Simulation summary

Q: What does HSE06+D3(BJ)//r2SCAN+rVV10 give for a 6-atom Ti cluster on monolayer WS2 (lowest form found, unreacted with the surface) (remark: the same calculation in r2SCAN+rVV10 missed its lab check; rests on an intact structure that is metastable against reacting with the surface; the program warned about an electronic state)?
A: The cluster binding energy per atom vs. separated adatoms on the surface (positive = bound) is 1.29 eV, the energy released per atom on forming the adsorbed cluster from free gas-phase atoms (positive if exothermic) is 3.13 eV and the energy to split into supported clusters of 4 and 2 atoms is 2.21 eV.

Q: What does r2SCAN+rVV10 give for indium cluster containing 4 atoms, supported on ruthenium(0001) (lowest form found, unreacted with the surface) (remark: this method missed its lab check; a larger cell may hold a lower, longer shape; the program warned about an electronic state)?
A: The cluster binding energy per atom vs. separated adatoms on the surface (positive = bound) is 0.11 eV, the adatom detachment energy (one atom, final state an isolated adatom) is 0.11 eV, the energy released per atom on forming the adsorbed cluster from free gas-phase atoms (positive if exothermic) is 3.63 eV and the energy to split into supported clusters of 2 and 2 atoms is 0.32 eV.

Q: What does rev-vdW-DF2 give for a 4-atom Au cluster on hydroxylated α-Al2O3(0001), with 15.3 bridging OH per nm² (lowest form found, unreacted with the surface) (remark: the same calculation in r2SCAN+rVV10 missed its lab check)?
A: The cluster binding energy per atom vs. separated adatoms on the surface (positive = bound) is 1.29 eV, the per-atom energy with the bulk metal as zero is 1.26 eV, the energy released per atom on forming the adsorbed cluster from free gas-phase atoms (positive if exothermic) is 2.11 eV and the energy to split into supported clusters of 2 and 2 atoms is 0.74 eV.

Task: estimate the rev-vdW-DF2 result for a cluster of 3 Rh atoms on α-cristobalite SiO2(101) terminated by 2.4 OSi(CH3)3 and 2.4 OH groups per square nanometer (lowest form found, unreacted with the surface) (remark: the same calculation in r2SCAN+rVV10 missed its lab check; an atom lies within the surface; may include a change of the surface itself; rests on an intact structure that is metastable against reacting with the surface; the flat form isn't level).
Answer: cluster binding energy per atom vs. separated adatoms on the surface (positive = bound) 0.98 eV and adatom detachment energy (one atom, final state an isolated adatom) 1.67 eV

Q: What does rev-vdW-DF2 give for a supported W_4 cluster on 1L HfS2 (1T polytype) (lowest form found, unreacted with the surface) (remark: the same calculation in r2SCAN+rVV10 missed its lab check; rests on an intact structure that is metastable against reacting with the surface)?
A: The cluster binding energy per atom vs. separated adatoms on the surface (positive = bound) is 0.55 eV, the adatom detachment energy (one atom, final state an isolated adatom) is 1.45 eV, the per-atom energy with the bulk metal as zero is 3.07 eV, the energy released per atom on forming the adsorbed cluster from free gas-phase atoms (positive if exothermic) is 5.66 eV and the energy to split into supported clusters of 2 and 2 atoms is 3.54 eV.

Q: What does GGA-PBEsol give for a cluster of 3 Rh atoms on the bare TiN(100) surface (lowest form found, unreacted with the surface) (remark: the same calculation in r2SCAN+rVV10 missed its lab check)?
A: The cluster binding energy per atom vs. separated adatoms on the surface (positive = bound) is 0.54 eV, the adatom detachment energy (one atom, final state an isolated adatom) is 0.89 eV, the per-atom energy with the bulk metal as zero is 1.61 eV and the energy released per atom on forming the adsorbed cluster from free gas-phase atoms (positive if exothermic) is 5.07 eV.

Q: What does GGA-PBEsol give for a cluster of 2 Ag atoms on the bare TiC(100) surface (lowest form found, unreacted with the surface) (remark: the same calculation in r2SCAN+rVV10 missed its lab check)?
A: The cluster binding energy per atom vs. separated adatoms on the surface (positive = bound) is 0.24 eV, the adatom detachment energy (one atom, final state an isolated adatom) is 0.47 eV, the per-atom energy with the bulk metal as zero is 1.04 eV and the energy released per atom on forming the adsorbed cluster from free gas-phase atoms (positive if exothermic) is 2.05 eV.

Q: What does r2SCAN+rVV10 give for 4-atom Al cluster on the clean buckled-dimer Si(100)-p(2×2) surface (lowest form found, unreacted with the surface) (remark: this method missed its lab check; the flat form isn't level)?
A: The cluster binding energy per atom vs. separated adatoms on the surface (positive = bound) is 0.45 eV, the adatom detachment energy (one atom, final state an isolated adatom) is -0.07 eV, the per-atom energy with the bulk metal as zero is 0.01 eV, the energy released per atom on forming the adsorbed cluster from free gas-phase atoms (positive if exothermic) is 3.73 eV and the energy to split into supported clusters of 2 and 2 atoms is -0.79 eV.

Task: estimate the GGA-PBEsol result for graphene with an adsorbed Re_2 cluster (lowest form found, unreacted with the surface) (remark: the same calculation in r2SCAN+rVV10 missed its lab check).
Answer: cluster binding energy per atom vs. separated adatoms on the surface (positive = bound) 3.26 eV, adatom detachment energy (one atom, final state an isolated adatom) 6.53 eV, per-atom energy with the bulk metal as zero 5.43 eV and energy released per atom on forming the adsorbed cluster from free gas-phase atoms (positive if exothermic) 3.35 eV

Task: estimate the RPBE result for Ag_4/WC(0001)-W (clean surface, W-terminated) (lowest form found, unreacted with the surface) (remark: the same calculation in r2SCAN+rVV10 missed its lab check; a larger cell may hold a lower, longer shape).
Answer: cluster binding energy per atom vs. separated adatoms on the surface (positive = bound) -0.03 eV, adatom detachment energy (one atom, final state an isolated adatom) 0.00 eV, per-atom energy with the bulk metal as zero -0.14 eV, energy released per atom on forming the adsorbed cluster from free gas-phase atoms (positive if exothermic) 2.15 eV and energy to split into supported clusters of 2 and 2 atoms 0.19 eV

Task: estimate the rev-vdW-DF2 result for a supported Ir_3 cluster on 1L PtSe2 (1T polytype) (lowest form found, unreacted with the surface) (remark: the same calculation in r2SCAN+rVV10 missed its lab check; rests on an intact structure that is metastable against reacting with the surface).
Answer: cluster binding energy per atom vs. separated adatoms on the surface (positive = bound) 1.20 eV, per-atom energy with the bulk metal as zero 3.19 eV and energy released per atom on forming the adsorbed cluster from free gas-phase atoms (positive if exothermic) 4.52 eV

Task: estimate the r2SCAN+rVV10 result for tin cluster containing 2 atoms, supported on tungsten(110) (lowest form found, unreacted with the surface) (remark: this method missed its lab check).
Answer: cluster binding energy per atom vs. separated adatoms on the surface (positive = bound) 0.12 eV, adatom detachment energy (one atom, final state an isolated adatom) 0.24 eV and energy released per atom on forming the adsorbed cluster from free gas-phase atoms (positive if exothermic) 4.81 eV

Task: estimate the r2SCAN+rVV10 result for tungsten cluster containing 6 atoms, supported on platinum(111) (lowest form found, unreacted with the surface) (remark: this method missed its lab check; rests on an intact structure that is metastable against reacting with the surface; the program warned about an electronic state).
Answer: cluster binding energy per atom vs. separated adatoms on the surface (positive = bound) 0.47 eV, adatom detachment energy (one atom, final state an isolated adatom) 0.67 eV, per-atom energy with the bulk metal as zero 1.51 eV, energy released per atom on forming the adsorbed cluster from free gas-phase atoms (positive if exothermic) 6.84 eV, energy to split into supported clusters of 4 and 2 atoms 1.43 eV and energy to split into supported clusters of 3 and 3 atoms 0.94 eV

Task: estimate the RPBE result for a cluster of 2 Cu atoms on the bare RuO2(110) surface (lowest form found, unreacted with the surface) (remark: the same calculation in r2SCAN+rVV10 missed its lab check; the slab's magnetism may be an artefact).
Answer: cluster binding energy per atom vs. separated adatoms on the surface (positive = bound) 0.64 eV, adatom detachment energy (one atom, final state an isolated adatom) 1.29 eV, per-atom energy with the bulk metal as zero 0.68 eV and energy released per atom on forming the adsorbed cluster from free gas-phase atoms (positive if exothermic) 2.36 eV

Q: What does GGA-PBEsol give for Pt_5/ML-WSe2 (ML = monolayer) (lowest form found, unreacted with the surface) (remark: the same calculation in r2SCAN+rVV10 missed its lab check; a cluster changed between flat and heaped in this method; the flat form may be barely stable, or a saddle)?
A: The cluster binding energy per atom vs. separated adatoms on the surface (positive = bound) is 1.00 eV, the adatom detachment energy (one atom, final state an isolated adatom) is 1.29 eV, the per-atom energy with the bulk metal as zero is 2.24 eV and the energy to split into supported clusters of 3 and 2 atoms is 2.95 eV.

Task: estimate the RPBE result for copper cluster containing 5 atoms, supported on rhodium(111) (lowest form found, unreacted with the surface) (remark: the same calculation in r2SCAN+rVV10 missed its lab check).
Answer: cluster binding energy per atom vs. separated adatoms on the surface (positive = bound) 0.29 eV, adatom detachment energy (one atom, final state an isolated adatom) 0.45 eV, per-atom energy with the bulk metal as zero 0.17 eV, energy released per atom on forming the adsorbed cluster from free gas-phase atoms (positive if exothermic) 2.87 eV and energy to split into supported clusters of 3 and 2 atoms 0.61 eV